Compound  Case  Method  Remark  Result
a-Si₃N₄ slab terminated by NH₂ (4.3 nm⁻²) and NH (4.3 nm⁻²)  H2 adsorbed on a full inhibitor layer of methanesulfonic acid (bound by MeSO3H + NH2* → CH3SO3* + NH3; 3.4 per nm²), 1.16 nm² cell  rev-vdW-DF2//r2SCAN+rVV10  r2SCAN+rVV10 missed its lab check on layers' densities and losses; one patch of a glass that a learned potential made; the slab has a lower form  energy of molecular adsorption, with negative values meaning bound -0.07 eV
formation of Al(CH₃CH(CH₂)CH₃)2* and Me-amd* from Al(CH₃CH(CH₂)CH₃)2(Me-amd)* on an Al₃Sc(111) slab terminated by aluminum and scandium  Me-amd: N,N'-dimethylacetamidinate  RPBE//rev-vdW-DF2  the reactant is unbound in this method, so this means little  activation energy (E_a) relative to the adsorbed reactant state 0.38 eV
amorphous phase of InGaZnO₄ (270 K/ps quench)  O atom (neighbours Ga at 1.86 Å (which has 4 O), Ga at 2.10 Å (4 O), In at 2.16 Å (6 O), In at 2.23 Å (6 O); 2.35 Å from the defect) at interstitial H (charge -1; as H on metal; nearest metals Ga at 1.7 Å, Ga at 1.8 Å, Ga at 2.5 Å, In at 2.8 Å and Ga at 3.2 Å)  LAK on r2SCAN geometries  such values missed their lab check; a learned potential made the glass; usually not the lowest form at this charge; includes a lasting rearrangement of the glass  ¹⁷O quadrupolar coupling constant C_Q 1.61 MHz; η (EFG) 0.86
α-AlF3(11-20)  reaction Al(acac)2* + F* + Hacac(g) → Al(acac)3* + HF(g) at a top Al atom (originally bonded to 5 F), 1.39 nm² cell  rev-vdW-DF2//r2SCAN+rVV10  not checked against measurements; a state may be metastable  ΔE of ligand uptake 0.52 eV
H₂O* + I* → HI* + OH* on γ-TiAl(110) (Al termination)  -  harmonic transition-state theory on r2SCAN+rVV10//rev-vdW-DF2  the same calculation in rev-vdW-DF2 missed its lab check on barriers; the slab's lower magnetic state isn't used  base-10 logarithm of the per-site reverse rate constant in s⁻¹ at 300 °C and unit coverages 10.9
amorphous oxide with a metal composition of In:Ga:Zn = 2:2:1  mean spectrum of 8 random O atoms, defect-free, quenched sample 2, 1 eV broadening, energy scale calibrated to ZnO's measured peak  r2SCAN with half a core hole  not checked against measurements; a learned potential made the glass  maximum cross section σ_max of the sole O K-edge absorption peak 1.01 Mb
hexagonal lanthana  zinc at the lanthanum position, net spin 2 μB at charge +1 and 1 μB at charge 0  r²SCAN  the same atoms are lower as another defect; one vibration describes it poorly; from an extrapolated curve; such values missed their lab check  Huang–Rhys factor on the q = +1 potential energy surface, starting from the q = 0 structure 35
first intermediate in the aqueous cleavage of the Y-O bond of YF2(H2O)-OY(OH)2(H2O) (a cluster model of Y2O3) by F⁻  3 further explicit waters, etchant at 1 mol/L, a path on which the metal first binds the new group; at this point: with the bond whole and a new group other than water on the metal  ωB97M-V/SMD//B3LYP-D4  -  Y–O(leaving group) Wiberg bond index 0.40; IAO charge on the central Y atom 1.45 e; IAO partial charge of the leaving oxygen atom -0.86 e
Al occupying Ni sites at the coincidence-lattice interface of NiAl(110) against Ta-terminated TaN(0001) (WC structure)  most stable site, one antisite atom per 1.51 nm², matched at 13:20 surface cells, rotated by 16.1°, TaN strained by 1.5% and -0.6%  r²SCAN  an idealized interface, with no sites tried inside the TaN  shortest Al-Ni bond length at the antisite atom 2.43 Å; nearest-neighbor Al-Al separation around the Al antisite 2.58 Å; shortest Al-Ta bond length at the antisite atom 2.65 Å; Voronoi cell volume of the Al antisite atom 13.8 Å³
single gas-phase pair of neutral Ar and Pt atoms  lowest electronic state found, spin-unrestricted  scalar-relativistic r2SCAN  -  expectation value of S² at a separation of 1.3 Å 0.00; expectation value of S² at a separation of 1.4 Å 0.00; expectation value of S² at a separation of 1.5 Å 0.00; expectation value of S² at a separation of 1.6 Å 0.00; expectation value of S² at a separation of 1.8 Å 0.00; expectation value of S² at a separation of 2 Å 0.00
the 180° domain wall on (100) in tetragonal KNbO3  at -3% biaxial strain across the polar axis  HSE06 on r2SCAN+rVV10 geometries  not checked against measurements  E_DW 38.7 mJ/m²
SiH₃I* → SiH₃* + I* on Co/Si-terminated CoSi(100)  -  r2SCAN+rVV10//rev-vdW-DF2  the same calculation in rev-vdW-DF2 missed its lab check; it probably has a faster way to split; the slab's lower magnetic state isn't used  activation energy (E_a) relative to the adsorbed reactant state 0.31 eV; apparent activation barrier, referenced to the gas-phase reactant -1.95 eV
Mg/Zr co-substituted wurtzite Al₀.₇₅Sc₀.₂₅N with cation-site fractions of 8.33% Mg and 8.33% Zr  stress-free, one quasi-random Al28Sc12Zr4Mg4N48 cell, single domain  DFT-LDA  the same calculation in r2SCAN+rVV10 missed its lab check  d33 51.2 pm/V; d31 -17.9 pm/V; d15 -2.7 pm/V; effective d33,f of a film clamped by its substrate, along c 19.97 pm/V
single K atom on freestanding 1T-SnS₂ monolayer with one S vacancy in the top S layer  where it lands from below  r2SCAN+rVV10  -  K Bader charge 0.89 e; m_Hirshfeld(K) 0.01 μ_B; total magnetisation 1 μ_B; minimum K–S distance 3.05 Å
SiO₂ layer on the (111) surface of silicon  O atom (bonded to 1 H at 0.96 Å and 1 Si at 1.62 Å with an angle of 118°; 4.5 Å into the amorphous SiO2 from the interface) in a stack  HSE  one small model of the interface  q_O (IAO, ground state) -0.85 e
a-SiO₂ with an OH site density of 4.1 sites/nm²  tetrakis(tert-butoxo)hafnium adsorbed on a full inhibitor layer of butylphosphonic acid (bound by BuPO3H2 + OH* → PC4H10O3* + H2O; 3.4 per nm²), less one molecule per cell,, 1.45 nm² cell, gas at 10 Pa  transition-state theory on r2SCAN+rVV10  not checked against measurements; one patch of a glass that a learned potential made; the slab has a lower form; with estimated vibrations  log10(equilibrium coverage) of the molecularly adsorbed species at 250 °C, as a fraction of sites and with reactions neglected -10.6
electron-impact ion-pair formation from gas-phase NF₂Cl giving NF₂⁺ and Cl⁻  -  CCSD(T)//ωB97X-D3(BJ)  not checked against measurements  thermochemical threshold E_th(0 K) 9.52 eV
substitutional N on the O site in amorphous Ga-Zn-O (Ga:Zn = 5:1)  at an O site originally bonded to Ga at 1.83 Å, Ga at 1.86 Å, Ga at 1.93 Å  DD-PBE0  a learned potential made the glass; not checked against measurements, and a related check on crystals missed; one site in one model; includes a lasting rearrangement of the glass  energy change on filling the oxygen vacancy from ½N₂ (charge 0 before and -1 after, Fermi level at the conduction band edge, negative if favourable) -1.72 eV; energy change on filling the oxygen vacancy from ½N₂ (charge +2 before and -1 after, Fermi level at the conduction band edge, negative if favourable) -4.95 eV
gaseous SnH3F  name: fluorotrihydridotin  PBE0-D3(BJ)//ωB97X-D3(BJ)  not checked against measurements  vertical IE 11.70 eV; first adiabatic ionization energy (cation relaxes to a rearranged structure) 9.05 eV; adiabatic electron affinity (EA_a) 0.26 eV; vertical detachment energy (VDE) of the anion 1.85 eV
gas-phase reaction SiMe3(iPr) → SiMe3 + iPr  -  a collision-limit estimate on ωB97M-V//PBE0-D3(BJ)  not checked against measurements  upper bound on log10(k∞/s⁻¹) at 200 °C -19.9; upper bound on log10(k∞/s⁻¹) at 300 °C -13.0; upper bound on log10(k∞/s⁻¹) at 400 °C -8.1
a-HfO₂ with an OH site density of 6.7 sites/nm²  reaction O-H* + Ru(tmm)(CO)3 → O-Ru(CO)3(tmm·H)* (Ru(tmm)(CO)3 = tricarbonyl(trimethylenemethane)ruthenium) at a full inhibitor layer of butanethiol (bound by BuSH + OH* → C4H9S* + H2O; 3.3 per nm²), 1.19 nm² cell  HSE06-D3(BJ)//r2SCAN+rVV10  not checked against measurements; from a constrained structure, not a true saddle; one patch of a glass that a learned potential made; the true top may be higher  ΔE_TS (vs. separated reactants) 1.95 eV; energy barrier with respect to the adsorbed state 2.65 eV; ΔE‡ shift of the TS level by the inhibitor (inhibited − uninhibited, best site on each) 1.56 eV
aluminum on Mo sites in the tetragonal MoSi₂(110) / Ti-terminated TiN(111) coincidence interface  one solute atom per 0.71 nm², matched at 4:9 surface cells, rotated by 0.1°, TiN strained by 0.9% and 0.6%  RPBE  the same calculation in r2SCAN missed its lab check; an idealized interface, with no sites tried inside the TiN; the conductor would break within itself first  Δ(2γ_int) per solute atom in the Rice-Wang model, solute on the MoSi₂ fracture surface (negative = embrittling) -0.95 eV
Al(Me-amd)(CH3) adsorbed on Al-terminated RuAl(100)  Me-amd: N,N'-dimethylacetamidinate  rev-vdW-DF2  -  adsorption-induced work function shift Δφ for a surface area of 1.07 nm² per adsorbate 0.14 eV; largest harmonic frequency of the adsorbed species 2998 cm-1
V_O + H near the interface of a-Al₂O₃ on a-In₃GaZn₂O₈  1.3 Å into the amorphous In3GaZn2O8 from interface 1  HSE  one site in one model; a nearby site is lower; a lower state of another sort isn't counted; a lower structure may be missing; the passivant doesn't stay bonded at the defect; includes a wider rearrangement of the stack; not checked against measurements  energy change on passivation, atoms exchanged with H₂ molecules, Fermi level at midgap of amorphous In₃GaZn₂O₈ (negative if exothermic) -2.24 eV
H-covered Si(001)-2×1, calculated in a cell of four dimers  reaction H* + H* → H2(g) (recombinative desorption) at the two atoms of one dimer (Si-H and Si-H), 1.18 nm² cell  HSE06-D3(BJ)//r2SCAN+rVV10  r2SCAN+rVV10 missed its lab check on barriers  forward activation energy 2.64 eV; barrier for the back reaction of the adsorbed products 0.53 eV
amorphous oxide with a metal composition of In:Ga:Zn = 2:1:1  In atom (neighbours O at 2.16, 2.21, 2.22, 2.24, 2.25 and 2.29 Å; nearest metal Ga at 3.13 Å; 4.91 Å from the defect) at an O vacancy (charge +1; the missing O was bonded to 1 In, 1 Ga and 1 Zn; nearest metals Zn at 1.7 Å, Ga at 2.0 Å, In at 2.2 Å, Ga at 2.8 Å and Zn at 3.5 Å)  r²SCAN  not checked against measurements; a learned potential made the glass; it may ionize in a larger cell; this method's Ga and In couplings were 30 to 70% too small in two measured radicals; the isotropic part lacks core polarization; this form is never the stable one in HSE06  a_iso(¹¹⁵In) 51.0 MHz; smallest-magnitude eigenvalue of the In-115 hyperfine matrix 49.5 MHz; ¹¹⁵In hyperfine coupling tensor principal component (intermediate in magnitude) 49.8 MHz; ¹¹⁵In hyperfine interaction along the principal axis of strongest coupling 53.6 MHz
interstitial oxygen in amorphous indium gallium oxide (In:Ga = 1:5)  at a site where it rests at charge 0 as a peroxide ion, with O bonded to Ga at 1.89 Å, In at 2.19 Å, and O bonded to Ga at 1.92 Å, Ga at 1.99 Å, Fermi level at the conduction band minimum, against ½O2  r²SCAN  a learned potential made the glass; not checked against measurements, and a related check on crystals missed; one site in one model  E_form, charge state 0 0.96 eV; E_form, charge state -2 -1.73 eV
4H-silicon carbide  vanadium at the silicon position, on the quasi-cubic site of Si, net spin 1 μB at charge 0 and 2 μB at charge -1  HSE  such energies were too low in their lab check  vertical emission energy for recombination of a conduction band electron with the defect in charge state 0 0.80 eV; E_abs for electron photoemission to the conduction band from q = -1 (vertical) 1.56 eV; classical (Franck-Condon) emission energy for radiative hole capture at charge -1 1.58 eV; optical ionization energy (vertical) for hole detrapping from charge 0 2.34 eV
bare Co(0001)  ordered monolayer of the alkyne C14H26 (R-C≡CH → RCC* + ½ H2, R = dodecyl)  optB88-vdW on rev-vdW-DF2 geometries  not checked against measurements; a small difference, which magnifies errors  reaction energy per additional molecule as coverage goes from 3.81 to 4.76 nm⁻² (negative if favourable) -3.3 eV; reaction energy per additional molecule as coverage goes from 4.76 to 5.44 nm⁻² (negative if favourable) -2.4 eV
pristine p(2×2)-reconstructed Ge(100) with buckled dimers  C atom (bonded to 2 O and C) of intact adsorbed acetic acid, coverage 0.78 per nm²  r2SCAN ΔSCF on r2SCAN+rVV10 geometries  not checked against measurements; less sure, as electrons probably drifted into a level that the hole pulls down  BE(C 1s) − BE(C 1s, C bonded to 2 O and C in AcOH gas) -1.90 eV; final-state contribution to the C 1s core-level shift relative to C bonded to 2 O and C in gas-phase AcOH -3.88 eV
N2H4 adsorbed on Rh(111)  -  RPBE//rev-vdW-DF2  the same calculation in rev-vdW-DF2 missed its lab check  E_ad (negative = bound) -0.60 eV; formation energy (reference species: NH₃(g), H₂(g)) 1.41 eV
α-In₂Se₃-type Ga₂Se₃ monolayer  at -4% biaxial strain, relaxed from a polar start, fourfold metal below and sixfold above  DFT-LDA  not checked against measurements  calculated VBM–CBM gap 0.8 eV